PBEsol run on Ca2NI (space group No. 166), (11-20) surface plane, d_slab = 5.6 Å finished: ionisation energy = 3.20 eV